First-principles data

crystal  space group  method  cell volume per atom [Å3/atom]
HfTi2O6  No. 5  PBE  21.2